crystal; space group; theory; formation energy per atom [eV atom⁻¹]
Rb3NaH4Po4; Imm2; DFT-r2SCAN; -0.54
Ba3Mg3SbAs2H3; R3; PET-OMAD-S (machine-learned potential); -0.80